Relaxed structures from a DFT study of interstitial V at the 30° Shockley partial in Si (Fd-3m)

They can include metastable forms and reference structures, such as a clean host or a free molecule. Learned potentials proposed many of the starting structures, and made any amorphous part.

The defect in the dipole's cell (Si576V, net moment 5 μB), relaxed in r2SCAN:
577
Lattice="20.5541 -18.8822 0.9265 19.5229 18.8822 -0.7957 0 0 15.3992" pbc="T T T"
Si 11.992 9.029 -0.32
Si 27.56 9.833 -0.267
Si 16.497 5.888 -0.15
Si 25.368 6.672 -0.178
Si 25.358 9.021 -0.183
Si 14.232 9.809 -0.204
Si 14.258 12.176 -0.184
Si 16.55 3.532 -0.085
Si 23.225 3.53 -0.07
Si 23.162 5.882 -0.126
Si 18.721 6.668 -0.121
Si 18.704 9.024 -0.137
Si 20.927 9.807 -0.132
Si 20.937 12.163 -0.104
Si 23.156 12.95 -0.13
Si 16.5 12.953 -0.117
Si 23.192 15.306 -0.065
Si 21.017 2.74 -0.045
Si 16.559 15.313 -0.044
Si 18.801 16.107 -0.018
Si 12.38 -0.412 0.141
Si 18.913 -0.398 0.082
Si 14.551 0.389 0.068
Si 21.118 0.386 0.061
Si 12.422 -2.78 0.267
Si 25.758 -2.746 0.251
Si 28.089 -6.66 0.401
Si 10.288 -6.036 0.438
Si 10.284 -3.728 0.438
Si 30.329 -3.445 0.44
Si 30.324 -5.836 0.501
Si 8.045 -6.72 0.556
Si 5.876 -2.772 0.674
Si 32.601 -2.722 0.821
Si 5.951 -0.391 0.85
Si 3.787 0.41 0.941
Si 39.553 -0.408 1.065
Si 37.362 0.398 1.115
Si 4.065 2.764 1.162
Si 6.333 3.53 1.243
Si 32.827 -0.382 1.264
Si 6.378 5.894 1.318
Si 33.119 3.605 1.426
Si 33.134 5.94 1.485
Si 8.627 6.648 1.517
Si 28.663 6.737 1.545
Si 28.685 9.072 1.63
Si 10.876 9.84 1.577
Si 9.185 -0.625 1.718
Si 10.95 2.693 1.68
Si 30.913 2.873 1.658
Si 13.135 5.879 1.68
Si 26.484 5.893 1.734
Si 15.356 9.03 1.736
Si 13.173 3.516 1.762
Si 26.552 3.542 1.791
Si 19.841 5.881 1.813
Si 15.365 6.668 1.759
Si 22.058 6.664 1.804
Si 22.036 9.016 1.789
Si 17.587 9.81 1.784
Si 24.252 9.8 1.753
Si 24.253 12.148 1.777
Si 17.605 12.169 1.812
Si 19.835 12.954 1.829
Si 28.821 -0.382 1.932
Si 24.476 0.39 1.937
Si 17.679 2.743 1.863
Si 24.351 2.744 1.854
Si 19.896 3.526 1.869
Si 19.886 15.311 1.9
Si 22.111 16.107 1.884
Si 15.597 -0.401 2.042
Si 22.271 -0.4 1.976
Si 11.246 0.367 2.038
Si 17.802 0.391 2.004
Si 17.962 -16.116 2.095
Si 20.189 -15.319 2.078
Si 20.249 -12.962 2.144
Si 20.179 -3.535 2.112
Si 15.726 -2.754 2.128
Si 22.396 -2.753 2.117
Si 15.823 -12.157 2.203
Si 22.477 -12.178 2.164
Si 15.825 -9.808 2.228
Si 22.49 -9.818 2.195
Si 18.04 -9.026 2.191
Si 24.722 -9.04 2.242
Si 18.017 -6.673 2.179
Si 24.71 -6.678 2.221
Si 13.571 -5.907 2.243
Si 20.234 -5.89 2.169
Si 13.527 -3.554 2.193
Si 26.901 -3.527 2.217
Si 30.89 0.599 2.224
Si 26.941 -5.891 2.299
Si 9.169 -2.885 2.329
Si 29.126 -2.706 2.297
Si 29.201 -9.852 2.401
Si 11.39 -9.069 2.35
Si 11.376 -6.73 2.373
Si 31.45 -6.66 2.46
Si 6.941 -5.957 2.503
Si 6.96 -3.618 2.548
Si 33.7 -5.908 2.658
Si 33.746 -3.545 2.73
Si 7.256 0.366 2.698
Si 36.012 -2.772 2.813
Si 2.716 -0.406 2.859
Si 0.525 0.399 2.91
Si 36.288 -0.416 3.032
Si 34.122 0.386 3.118
Si 7.478 2.706 3.151
Si 34.191 2.769 3.307
Si 32.028 6.711 3.424
Si 9.748 3.433 3.536
Si 29.786 3.696 3.547
Si 9.753 5.825 3.477
Si 29.728 6.054 3.455
Si 11.992 9.03 3.532
Si 11.987 6.649 3.578
Si 14.23 9.814 3.649
Si 27.581 9.806 3.59
Si 14.317 2.736 3.728
Si 27.649 2.764 3.725
Si 16.493 5.883 3.7
Si 23.184 5.883 3.726
Si 18.719 6.666 3.728
Si 25.396 6.676 3.678
Si 18.704 9.023 3.711
Si 25.366 9.024 3.667
Si 20.929 9.808 3.716
Si 14.252 12.183 3.673
Si 20.943 12.165 3.743
Si 16.493 12.956 3.739
Si 23.166 12.951 3.717
Si 27.694 0.397 3.834
Si 21.027 2.742 3.802
Si 16.543 3.526 3.767
Si 23.235 3.529 3.777
Si 16.546 15.316 3.815
Si 23.214 15.309 3.78
Si 18.786 16.107 3.839
Si 18.956 -0.396 3.92
Si 25.521 -0.4 3.91
Si 14.439 0.385 3.949
Si 21.161 0.389 3.899
Si 21.277 -16.115 3.994
Si 16.881 -15.315 4.047
Si 23.519 -15.321 4.02
Si 19.057 -2.749 4.027
Si 12.226 -0.43 4.048
Si 16.939 -12.96 4.094
Si 23.579 -12.962 4.094
Si 19.155 -12.169 4.078
Si 19.151 -9.813 4.111
Si 21.374 -9.032 4.117
Si 21.352 -6.675 4.102
Si 16.904 -5.893 4.105
Si 23.578 -5.897 4.13
Si 16.849 -3.54 4.053
Si 23.525 -3.542 4.065
Si 12.415 -2.776 4.124
Si 25.744 -2.747 4.105
Si 25.82 -12.187 4.16
Si 25.845 -9.82 4.182
Si 14.715 -9.032 4.162
Si 14.694 -6.682 4.156
Si 12.508 -9.841 4.251
Si 28.085 -9.04 4.298
Si 28.092 -6.661 4.25
Si 10.244 -5.916 4.293
Si 30.331 -5.842 4.347
Si 10.225 -3.555 4.301
Si 30.343 -3.454 4.285
Si 8.046 -6.728 4.41
Si 5.917 -2.792 4.514
Si 6.131 -0.43 4.636
Si 32.632 -2.744 4.651
Si 3.924 0.392 4.744
Si 30.932 0.536 4.667
Si 33.002 -0.417 5.019
Si 39.49 -0.406 4.955
Si 37.296 0.397 5.019
Si 4.083 2.756 5.002
Si 6.346 3.52 5.077
Si 6.387 5.888 5.16
Si 33.128 3.615 5.255
Si 33.256 5.994 5.324
Si 30.931 2.721 5.42
V 30.916 5.196 5.434
Si 8.632 6.646 5.363
Si 10.874 9.843 5.429
Si 10.922 2.68 5.545
Si 13.126 5.869 5.533
Si 28.694 6.72 5.514
Si 28.697 9.053 5.508
Si 13.158 3.501 5.616
Si 26.539 3.544 5.645
Si 26.505 5.892 5.602
Si 15.36 6.661 5.608
Si 22.06 6.664 5.648
Si 15.354 9.024 5.584
Si 22.035 9.016 5.637
Si 17.588 9.806 5.632
Si 24.251 9.797 5.602
Si 24.248 12.146 5.63
Si 28.976 -0.371 5.685
Si 17.684 2.745 5.709
Si 24.342 2.745 5.713
Si 19.9 3.528 5.715
Si 19.843 5.882 5.658
Si 17.609 12.165 5.658
Si 19.839 12.952 5.675
Si 19.893 15.31 5.742
Si 22.122 16.107 5.723
Si 15.632 -0.401 5.847
Si 17.828 0.392 5.825
Si 24.446 0.392 5.833
Si 20.184 -15.318 5.934
Si 22.249 -0.401 5.856
Si 17.956 -16.116 5.954
Si 20.242 -12.961 6.002
Si 22.47 -12.173 6.019
Si 15.908 -12.129 6.047
Si 22.489 -9.814 6.046
Si 18.052 -9.016 6.042
Si 18.02 -6.666 6.034
Si 20.236 -5.887 6.022
Si 13.534 -3.557 6.041
Si 20.178 -3.533 5.965
Si 15.731 -2.755 5.97
Si 22.393 -2.752 5.971
Si 11.089 0.348 5.987
Si 15.834 -9.785 6.079
Si 24.722 -9.034 6.095
Si 24.715 -6.671 6.071
Si 13.577 -5.909 6.085
Si 26.949 -5.881 6.146
Si 26.915 -3.515 6.063
Si 29.151 -2.7 6.135
Si 11.39 -9.065 6.172
Si 11.38 -6.729 6.173
Si 29.202 -9.853 6.25
Si 31.445 -6.657 6.316
Si 9.143 -2.875 6.307
Si 6.935 -5.96 6.355
Si 6.943 -3.623 6.425
Si 33.691 -5.899 6.518
Si 33.73 -3.532 6.601
Si 35.992 -2.764 6.675
Si 2.777 -0.405 6.655
Si 0.584 0.399 6.719
Si 7.091 0.394 6.651
Si 36.148 -0.399 6.93
Si 9.141 -0.622 6.961
Si 33.939 0.425 7.038
Si 7.448 2.724 7.021
Si 34.153 2.789 7.165
Si 9.746 5.83 7.33
Si 32.038 6.735 7.289
Si 9.732 3.442 7.392
Si 29.851 3.555 7.392
Si 11.983 6.65 7.428
Si 11.992 9.03 7.38
Si 27.564 9.822 7.435
Si 16.498 5.888 7.548
Si 29.78 5.946 7.511
Si 25.38 6.672 7.526
Si 25.359 9.02 7.518
Si 14.232 9.81 7.496
Si 14.258 12.177 7.517
Si 27.858 0.425 7.63
Si 14.33 2.736 7.574
Si 27.664 2.774 7.556
Si 16.55 3.532 7.614
Si 23.225 3.531 7.63
Si 23.17 5.883 7.576
Si 18.723 6.668 7.576
Si 18.705 9.024 7.561
Si 20.929 9.807 7.566
Si 20.938 12.163 7.594
Si 23.158 12.949 7.569
Si 16.5 12.954 7.582
Si 23.193 15.305 7.634
Si 25.642 -0.392 7.73
Si 21.017 2.741 7.654
Si 16.558 15.313 7.655
Si 18.8 16.107 7.681
Si 21.289 -16.115 7.838
Si 12.379 -0.412 7.84
Si 18.915 -0.398 7.781
Si 14.551 0.389 7.767
Si 21.119 0.387 7.761
Si 16.862 -15.316 7.894
Si 23.53 -15.323 7.861
Si 23.584 -12.964 7.938
Si 19.147 -12.171 7.94
Si 16.841 -3.536 7.905
Si 23.534 -3.533 7.913
Si 19.05 -2.75 7.879
Si 16.93 -12.961 7.977
Si 25.826 -12.193 8.005
Si 19.151 -9.813 7.964
Si 25.846 -9.824 8.03
Si 14.71 -9.033 8.016
Si 21.374 -9.03 7.968
Si 14.684 -6.682 8.009
Si 21.358 -6.672 7.953
Si 16.895 -5.89 7.957
Si 23.584 -5.891 7.98
Si 12.422 -2.78 7.966
Si 25.761 -2.742 7.952
Si 12.491 -9.81 8.093
Si 28.084 -9.04 8.147
Si 28.088 -6.659 8.101
Si 10.288 -6.036 8.136
Si 10.284 -3.728 8.137
Si 30.328 -3.445 8.143
Si 30.323 -5.835 8.202
Si 8.047 -6.728 8.255
Si 5.877 -2.773 8.371
Si 32.598 -2.714 8.524
Si 5.951 -0.392 8.548
Si 3.787 0.409 8.639
Si 39.55 -0.407 8.764
Si 37.359 0.398 8.815
Si 4.065 2.764 8.861
Si 6.333 3.53 8.943
Si 32.817 -0.373 8.977
Si 6.378 5.895 9.018
Si 33.114 3.607 9.133
Si 33.134 5.942 9.183
Si 8.627 6.648 9.217
Si 28.679 9.084 9.344
Si 10.876 9.841 9.278
Si 9.185 -0.625 9.417
Si 10.95 2.693 9.38
Si 30.907 2.882 9.357
Si 13.135 5.879 9.379
Si 26.476 5.895 9.45
Si 28.654 6.753 9.374
Si 15.356 9.03 9.435
Si 13.173 3.516 9.461
Si 26.547 3.544 9.49
Si 19.839 5.881 9.51
Si 15.366 6.668 9.457
Si 22.056 6.664 9.501
Si 22.035 9.017 9.488
Si 17.588 9.81 9.482
Si 24.25 9.8 9.452
Si 24.253 12.148 9.476
Si 17.606 12.169 9.51
Si 19.835 12.954 9.528
Si 28.831 -0.376 9.641
Si 24.48 0.392 9.637
Si 17.679 2.744 9.562
Si 24.349 2.746 9.554
Si 19.895 3.527 9.568
Si 19.886 15.311 9.599
Si 22.112 16.107 9.582
Si 15.597 -0.4 9.741
Si 22.274 -0.4 9.676
Si 11.246 0.367 9.737
Si 17.802 0.391 9.703
Si 17.962 -16.115 9.792
Si 20.189 -15.319 9.776
Si 20.18 -3.535 9.812
Si 15.726 -2.754 9.828
Si 22.397 -2.752 9.817
Si 20.248 -12.962 9.853
Si 15.823 -12.154 9.903
Si 22.476 -12.178 9.868
Si 15.824 -9.807 9.93
Si 22.489 -9.818 9.896
Si 18.04 -9.025 9.891
Si 24.721 -9.039 9.943
Si 18.017 -6.672 9.879
Si 24.711 -6.677 9.921
Si 13.571 -5.905 9.943
Si 20.235 -5.889 9.869
Si 13.527 -3.552 9.892
Si 26.904 -3.525 9.918
Si 26.941 -5.888 9.999
Si 9.169 -2.885 10.028
Si 29.128 -2.702 9.999
Si 30.89 0.618 9.961
Si 29.201 -9.851 10.101
Si 11.386 -9.063 10.052
Si 11.375 -6.725 10.073
Si 31.45 -6.659 10.161
Si 6.941 -5.957 10.2
Si 6.96 -3.618 10.245
Si 33.699 -5.904 10.358
Si 33.744 -3.539 10.432
Si 7.256 0.365 10.396
Si 36.012 -2.773 10.514
Si 2.717 -0.406 10.557
Si 0.526 0.399 10.609
Si 36.289 -0.418 10.734
Si 34.124 0.384 10.824
Si 7.478 2.706 10.85
Si 34.2 2.764 11.007
Si 32.027 6.719 11.125
Si 9.748 3.433 11.236
Si 29.786 3.719 11.249
Si 9.754 5.825 11.176
Si 11.992 9.03 11.231
Si 29.79 6.026 11.261
Si 11.988 6.649 11.277
Si 14.23 9.814 11.348
Si 27.571 9.824 11.297
Si 14.317 2.736 11.428
Si 27.65 2.769 11.417
Si 16.492 5.883 11.399
Si 23.169 5.882 11.428
Si 18.717 6.666 11.427
Si 25.375 6.677 11.383
Si 18.704 9.023 11.41
Si 25.361 9.027 11.369
Si 20.927 9.808 11.415
Si 14.252 12.183 11.371
Si 20.943 12.165 11.442
Si 16.494 12.955 11.438
Si 23.166 12.952 11.416
Si 27.696 0.402 11.537
Si 21.024 2.742 11.502
Si 16.543 3.526 11.467
Si 23.232 3.529 11.477
Si 16.547 15.314 11.514
Si 23.214 15.309 11.479
Si 18.788 16.106 11.538
Si 18.956 -0.396 11.619
Si 25.524 -0.398 11.611
Si 14.439 0.386 11.649
Si 21.16 0.389 11.598
Si 21.275 -16.115 11.694
Si 16.883 -15.313 11.742
Si 23.518 -15.321 11.72
Si 19.057 -2.749 11.727
Si 12.226 -0.429 11.747
Si 16.918 -12.957 11.809
Si 23.58 -12.962 11.795
Si 19.139 -12.171 11.783
Si 19.147 -9.815 11.813
Si 21.371 -9.033 11.817
Si 21.352 -6.676 11.803
Si 16.904 -5.892 11.805
Si 23.577 -5.897 11.831
Si 16.849 -3.539 11.752
Si 23.526 -3.541 11.765
Si 12.415 -2.775 11.823
Si 25.745 -2.745 11.805
Si 25.821 -12.187 11.861
Si 12.509 -9.833 11.946
Si 25.845 -9.82 11.882
Si 14.714 -9.028 11.864
Si 14.694 -6.679 11.856
Si 28.085 -9.039 11.998
Si 28.093 -6.659 11.95
Si 10.243 -5.913 11.995
Si 30.331 -5.84 12.048
Si 10.225 -3.553 12.001
Si 30.344 -3.452 11.985
Si 8.041 -6.716 12.113
Si 5.917 -2.791 12.212
Si 6.131 -0.429 12.335
Si 32.628 -2.734 12.353
Si 3.924 0.392 12.443
Si 30.934 0.612 12.416
Si 32.985 -0.404 12.72
Si 39.494 -0.407 12.654
Si 37.302 0.396 12.717
Si 4.083 2.756 12.701
Si 6.347 3.519 12.776
Si 6.389 5.888 12.859
Si 33.132 3.614 12.952
Si 33.141 5.951 13.026
Si 30.932 2.864 13.076
Si 8.633 6.646 13.062
Si 10.875 9.842 13.128
Si 10.922 2.68 13.245
Si 13.126 5.869 13.233
Si 28.687 6.725 13.209
Si 28.685 9.062 13.208
Si 13.158 3.501 13.316
Si 26.538 3.547 13.341
Si 26.492 5.898 13.298
Si 15.36 6.66 13.308
Si 22.049 6.664 13.349
Si 15.354 9.023 13.283
Si 22.032 9.017 13.337
Si 17.588 9.805 13.332
Si 24.246 9.799 13.302
Si 24.246 12.148 13.331
Si 28.986 -0.358 13.389
Si 17.683 2.744 13.409
Si 24.341 2.745 13.411
Si 19.898 3.527 13.416
Si 19.836 5.881 13.359
Si 17.61 12.165 13.357
Si 19.84 12.952 13.375
Si 19.894 15.31 13.442
Si 22.122 16.108 13.423
Si 15.632 -0.401 13.546
Si 17.827 0.392 13.524
Si 24.44 0.391 13.531
Si 20.183 -15.318 13.633
Si 22.245 -0.402 13.555
Si 17.955 -16.116 13.652
Si 20.237 -12.961 13.702
Si 15.828 -12.154 13.748
Si 22.468 -12.173 13.719
Si 22.489 -9.814 13.746
Si 18.04 -9.025 13.742
Si 18.015 -6.672 13.733
Si 20.232 -5.891 13.721
Si 13.534 -3.556 13.741
Si 20.175 -3.537 13.665
Si 15.731 -2.755 13.67
Si 22.391 -2.754 13.67
Si 11.089 0.348 13.688
Si 15.824 -9.806 13.779
Si 24.722 -9.033 13.794
Si 24.716 -6.67 13.77
Si 13.576 -5.909 13.785
Si 26.95 -5.879 13.845
Si 26.918 -3.511 13.762
Si 29.154 -2.69 13.832
Si 29.203 -9.853 13.949
Si 11.387 -9.068 13.875
Si 11.379 -6.731 13.873
Si 31.446 -6.657 14.014
Si 9.143 -2.874 14.007
Si 6.931 -5.951 14.058
Si 6.94 -3.616 14.126
Si 33.691 -5.9 14.216
Si 33.732 -3.532 14.296
Si 35.994 -2.766 14.373
Si 2.779 -0.405 14.355
Si 0.586 0.399 14.419
Si 7.09 0.393 14.351
Si 36.158 -0.402 14.628
Si 9.141 -0.621 14.662
Si 33.952 0.418 14.73
Si 7.448 2.723 14.721
Si 34.161 2.78 14.859
Si 9.746 5.83 15.03
Si 32.033 6.717 14.976
Si 9.732 3.441 15.092
Si 29.849 3.541 15.084
Si 29.836 5.9 15.07
Si 11.984 6.649 15.128
Si 27.841 0.418 15.325
Si 14.33 2.736 15.274
Si 27.658 2.764 15.257
Si 25.63 -0.397 15.428
Si 21.289 -16.115 15.538
Si 16.863 -15.317 15.597
Si 23.53 -15.323 15.56
Si 23.586 -12.964 15.635
Si 19.133 -12.173 15.635
Si 16.841 -3.538 15.604
Si 23.532 -3.536 15.612
Si 19.049 -2.751 15.578
Si 16.91 -12.96 15.661
Si 25.828 -12.193 15.703
Si 19.148 -9.816 15.662
Si 25.847 -9.824 15.728
Si 14.709 -9.033 15.714
Si 21.372 -9.032 15.667
Si 14.683 -6.683 15.708
Si 21.356 -6.675 15.651
Si 16.894 -5.892 15.657
Si 23.582 -5.893 15.679
Si 12.495 -9.819 15.794
Si 28.085 -9.041 15.846
